Calculated properties

PBEsol run on WTiV₂C₄ in Pmm2, no. 25 finished: computed bandgap energy = 0.00 eV
PET-OMat-S (machine-learned potential) run on BaSrCoNiO₆ in F4̄3m, no. 216 finished: B_0 = 125 GPa
PET-OMat-S+D3(BJ) (machine-learned potential) run on Sb4O2S2TeSe in Cm, +2% uniaxial strain along [010] (remark: without LO-TO splitting) finished: highest phonon wavenumber at q = 0 (without LO–TO splitting) = 559 cm⁻¹
r²SCAN+rVV10 run on PdNiIn₃ in P3m1, no. 156 finished: volume = 18.6 Å³/atom
r²SCAN+D3(BJ) run on Hf2SnS2Se4 in P3m1, -3% biaxial strain in the (0001) plane finished: a = 3.617 Å, unit-cell parameter c = 18.62 Å, density = 6.733 g cm⁻³, mean nearest-neighbour (NN) spacing = 2.599 Å, smallest first-neighbour distance of tin = 2.562 Å, longest Sn bond length in the first coordination shell = 2.652 Å
PET-MAD-S 1.6 (machine-learned potential) run on Sc₂HfIr₂ in P3̄m1, no. 164 finished: lowest optical phonon frequency at Γ (imaginary shown as negative) = 118.0 cm⁻¹
PET-MAD-S 1.6 (machine-learned potential) run on InGaAl2Sb4 in Amm2 finished: Debye temperature from elastic constants = 234.8 K
r²SCAN run on silicon(IV) selenide in P3₂21, no. 154 finished: density = 4.002 g cm⁻³, mean nearest-neighbour (NN) spacing = 2.297 Å, a = 6.071 Å, unit-cell parameter c = 7.254 Å, mean distance d_avg of the 2 nearest atoms from the Se site = 2.299 Å; vs measured: SiSe2 (phase not stated): density 3.665 g/cm³
HSE06 run on Zr2TaSi6 in C222 (remark: doubtful: it includes the strain energy of another functional's geometry) finished: ΔH_f = -0.56 eV/atom
PBEsol run on CaZrSn₂O₇ in C2, no. 5 finished: lowest optical phonon frequency at Γ (imaginary shown as negative) = 57.75 cm⁻¹, average high-frequency dielectric constant = 3.878, zero-frequency electronic refractive index (directional average) = 1.969
LDA run on HfZr₂Pt₃In₃ in Amm2, no. 38 finished: computed bandgap energy = 0.00 eV
MACE-MPA-0 (machine-learned potential) run on ScPt2Cd in I-4m2 finished: Voigt–Reuss–Hill shear modulus = 47.10 GPa, Hill Young's modulus E_H = 127.2 GPa, elastic stiffness c11 = 185.1 GPa, elastic stiffness c12 = 137.9 GPa, elastic stiffness c13 = 109.0 GPa, elastic stiffness c33 = 192.8 GPa